When AuBiAs2 (No. 12) is calculated with r2SCAN meta-GGA, the interband ε2 (3 eV) is 13 and the interband ε2 (5 eV) is 6.7.
We ran r2SCAN meta-GGA on CaCuSb (No. 194) and found that its interband ε2 (3 eV) is 11 and its interband ε2 (5 eV) is 6.8.
We ran r2SCAN meta-GGA on ScMg2Zn3 (P-3m1) and found that its interband ε2 (0.5 eV) is 78, its interband ε2 (0.75 eV) is 69, its interband ε2 (1 eV) is 56, its interband ε2 (1.25 eV) is 36, its interband ε2 (1.5 eV) is 22 and its interband ε2 (2 eV) is 17.
We ran r2SCAN meta-GGA on Hf3RuN (No. 63) and found that its interband ε2 (3 eV) is 15 and its interband ε2 (5 eV) is 9.0.
When Mg6Ga5Ge (No. 65) is calculated with r2SCAN meta-GGA, the interband ε2 (0.5 eV) is 65, the interband ε2 (0.75 eV) is 24, the interband ε2 (1 eV) is 50, the interband ε2 (1.25 eV) is 20, the interband ε2 (1.5 eV) is 10 and the interband ε2 (2 eV) is 8.6.
We ran r2SCAN+rVV10 on Y4IrTe2S (P2/m) and found that its interband ε2 (0.5 eV) is 33, its interband ε2 (0.75 eV) is 22, its interband ε2 (1 eV) is 7.6, its interband ε2 (1.25 eV) is 4.1, its interband ε2 (1.5 eV) is 3.2 and its interband ε2 (2 eV) is 4.1.
When Ti2MoAl (Fm-3m) is calculated with r2SCAN meta-GGA, the interband ε2 (3 eV) is 22 and the interband ε2 (5 eV) is 7.7.
When SrPdPtAl5 (Imm2) is calculated with r2SCAN meta-GGA, the interband ε2 (3 eV) is 13 and the interband ε2 (5 eV) is 6.4.
We ran r2SCAN meta-GGA on TiIrPdAl (F-43m) and found that its interband ε2 (0.5 eV) is 58, its interband ε2 (0.75 eV) is 52, its interband ε2 (1 eV) is 21, its interband ε2 (1.25 eV) is 14, its interband ε2 (1.5 eV) is 15 and its interband ε2 (2 eV) is 11.
We ran r2SCAN meta-GGA on In8GaBi2 (No. 12) and found that its interband ε2 (0.5 eV) is 189, its interband ε2 (0.75 eV) is 112, its interband ε2 (1 eV) is 82, its interband ε2 (1.25 eV) is 58, its interband ε2 (1.5 eV) is 42 and its interband ε2 (2 eV) is 25.
We ran r2SCAN meta-GGA on Mg2AgAuGa (No. 11) and found that its interband ε2 (3 eV) is 12 and its interband ε2 (5 eV) is 3.0.
When VRuRhIr (No. 47) is calculated with r2SCAN meta-GGA, the interband ε2 (3 eV) is 25 and the interband ε2 (5 eV) is 7.5.
When YSc2O4 (No. 63) is calculated with r2SCAN meta-GGA, the interband ε2 (0.5 eV) is 6.7, the interband ε2 (0.75 eV) is 11, the interband ε2 (1 eV) is 11, the interband ε2 (1.25 eV) is 6.0, the interband ε2 (1.5 eV) is 3.9 and the interband ε2 (2 eV) is 1.4.
When YRh3Ge2 (P63/mmc) is calculated with r2SCAN meta-GGA, the interband ε2 (3 eV) is 14 and the interband ε2 (5 eV) is 6.5.
We ran r2SCAN meta-GGA on Sc2GeSb (No. 63) and found that its interband ε2 (0.5 eV) is 33, its interband ε2 (0.75 eV) is 27, its interband ε2 (1 eV) is 22, its interband ε2 (1.25 eV) is 18, its interband ε2 (1.5 eV) is 15 and its interband ε2 (2 eV) is 16.
We ran r2SCAN meta-GGA on HfTiZnC (No. 160) and found that its interband ε2 (0.5 eV) is 18, its interband ε2 (0.75 eV) is 26, its interband ε2 (1 eV) is 29, its interband ε2 (1.25 eV) is 44, its interband ε2 (1.5 eV) is 23 and its interband ε2 (2 eV) is 13.
We ran r2SCAN meta-GGA on Mg14AlBi (No. 38) and found that its interband ε2 (0.5 eV) is 198, its interband ε2 (0.75 eV) is 119, its interband ε2 (1 eV) is 81, its interband ε2 (1.25 eV) is 45, its interband ε2 (1.5 eV) is 27 and its interband ε2 (2 eV) is 13.
We ran r2SCAN meta-GGA on Ba2SnGe (No. 11) and found that its interband ε2 (3 eV) is 14 and its interband ε2 (5 eV) is 5.5.
When ScAgZn (P63/mmc) is calculated with r2SCAN meta-GGA, the interband ε2 (0.5 eV) is 92, the interband ε2 (0.75 eV) is 63, the interband ε2 (1 eV) is 26, the interband ε2 (1.25 eV) is 16, the interband ε2 (1.5 eV) is 22 and the interband ε2 (2 eV) is 13.
We ran r2SCAN meta-GGA on Ca4Au3Sn (No. 166) and found that its interband ε2 (0.5 eV) is 28, its interband ε2 (0.75 eV) is 21, its interband ε2 (1 eV) is 47, its interband ε2 (1.25 eV) is 46, its interband ε2 (1.5 eV) is 19 and its interband ε2 (2 eV) is 7.5.
We ran r2SCAN meta-GGA on Y2CoIrAl (Imm2) and found that its interband ε2 (3 eV) is 13 and its interband ε2 (5 eV) is 6.7.
We ran r2SCAN+rVV10 on Ce4FeBi2 (No. 139) and found that its interband ε2 (0.5 eV) is 41, its interband ε2 (0.75 eV) is 24, its interband ε2 (1 eV) is 16, its interband ε2 (1.25 eV) is 9.5, its interband ε2 (1.5 eV) is 10 and its interband ε2 (2 eV) is 15.
We ran r2SCAN meta-GGA on Ni3In2Te2 (No. 166) and found that its interband ε2 (3 eV) is 14 and its interband ε2 (5 eV) is 11.
We ran r2SCAN meta-GGA on Ba2Sr3Si7 (No. 189) and found that its interband ε2 (0.5 eV) is 20, its interband ε2 (0.75 eV) is 15, its interband ε2 (1 eV) is 9.6, its interband ε2 (1.25 eV) is 12, its interband ε2 (1.5 eV) is 11 and its interband ε2 (2 eV) is 8.8.
We ran r2SCAN+rVV10 on Zr3Te4 (C2/m) and found that its interband ε2 (3 eV) is 11 and its interband ε2 (5 eV) is 10.
We ran r2SCAN meta-GGA on CaCuF6 (No. 166) and found that its interband ε2 (0.5 eV) is 13, its interband ε2 (0.75 eV) is 0.63, its interband ε2 (1 eV) is 0.14, its interband ε2 (1.25 eV) is 0.56, its interband ε2 (1.5 eV) is 1.0 and its interband ε2 (2 eV) is 2.3.
When Y3IrPtIn3 (P-6) is calculated with r2SCAN meta-GGA, the interband ε2 (3 eV) is 12 and the interband ε2 (5 eV) is 6.7.
When LaInAl (No. 187) is calculated with r2SCAN meta-GGA, the interband ε2 (0.5 eV) is 11, the interband ε2 (0.75 eV) is 9.1, the interband ε2 (1 eV) is 14, the interband ε2 (1.25 eV) is 21, the interband ε2 (1.5 eV) is 25 and the interband ε2 (2 eV) is 15.
When Sc4Ru5Al (P4/mmm) is calculated with r2SCAN meta-GGA, the interband ε2 (0.5 eV) is 68, the interband ε2 (0.75 eV) is 28, the interband ε2 (1 eV) is 12, the interband ε2 (1.25 eV) is 6.8, the interband ε2 (1.5 eV) is 7.0 and the interband ε2 (2 eV) is 7.6.
We ran r2SCAN meta-GGA on HoCo2B2 (I4/mmm) and found that its interband ε2 (3 eV) is 8.9 and its interband ε2 (5 eV) is 9.6.
We ran r2SCAN meta-GGA on Ni8P (I4/mmm) and found that its interband ε2 (3 eV) is 10 and its interband ε2 (5 eV) is 6.5.
When V5Mn4Pd (No. 123) is calculated with r2SCAN meta-GGA, the interband ε2 (3 eV) is 19 and the interband ε2 (5 eV) is 9.8.